Compound, System, Functional, Remark, Result
clean Ag(111) single-crystal surface, "ordered monolayer of the carboxylic acid C13H10O2 (R-COOH → RCOO* + ½ H2, R = biphenyl-4-yl), molecules packed at 4.63 per nm², 2 to a cell", optB88-vdW on rev-vdW-DF2 geometries, this kind of calculation missed its lab check; such changes were mostly too negative; noisy by about 0.05 eV, change in work function after coating (Δφ) -0.81 eV
clean RuAl(110) surface, "ordered monolayer of the carboxylic acid C12H22O2 (R-COOH → RCOO* + ½ H2, R = undec-10-enyl), molecules packed at 3.99 per nm², 1 to a cell", r²SCAN+rVV10 on rev-vdW-DF2 geometries, this kind of calculation missed its lab check; r2SCAN+rVV10's magnetism here may be an artefact; such changes were mostly too negative, change in work function after coating (Δφ) -1.20 eV
pristine (110) surface of rutile TiO2, "ordered monolayer of the phosphonic acid C12H24F3O3P (R-PO(OH)2 → RPO3H* + H*, R = 12,12,12-trifluorododecyl, H* on a surface anion), molecules packed at 3.49 per nm², 2 to a cell", rev-vdW-DF2, "this kind of calculation missed its lab check; sensitive to the slab's thickness; such changes were mostly too negative; protons moved, so the layer isn't quite the equation's product", "work function change upon coating (vacuum level shift, no band bending) -0.52 eV"
"bare tetragonal SrTiO3(001), SrO-ended", "ordered monolayer of the carboxylic acid C9H18O2 (R-COOH → RCOO* + H*, R = octyl, H* on a surface anion), 4.95 molecules per nm², 3 per cell", r²SCAN+rVV10 on rev-vdW-DF2 geometries, this kind of calculation missed its lab check; such changes were mostly too negative, "work function change upon coating (vacuum level shift, no band bending) 2.16 eV"